DFT results

Cl2O4SSe (space group P1, triclinic) was studied in rev-vdW-DF2, where its density equals 2.43 g/cm³.

Within r²SCAN, CaO6PbV2 (space group I4mm, tetragonal) is found to have a density of 5.75 g/cm³, an energy above competing phases of 71 meV/atom and a cohesive energy of 5.66 eV/atom.

AlKNi2O6 (space group Cmcm, orthorhombic) was studied in r²SCAN+rVV10, where its density equals 3.66 g/cm³, its energy above competing phases equals -28 meV/atom and its cohesive energy equals 4.95 eV/atom.

Cs2TiF6 (space group P-3m1) was studied in GGA-PBE, where its density equals 3.95 g/cm³, its energy above competing phases equals -75 meV/atom and its cohesive energy equals 4.80 eV/atom. When it is measured, the density is 4.1 g/cm³.

Within r²SCAN, B2Ir2K (space group I4/mmm, tetragonal) is found to have a density of 8.12 g/cm³, a cohesive energy of 5.83 eV/atom and a states at Fermi level of 0.238 per eV per atom.

CuKMn3P3 (space group P4/nmm, tetragonal) was studied in r²SCAN, where its volume equals 18.6 Å³ per atom.

Within r²SCAN, RuTa2W (space group Fm-3m, cubic) is found to have a formation energy of -0.32 eV per atom.

Within r²SCAN, Ni2TeO6 (space group P312) is found to have a calculated least direct gap of 1.05 eV.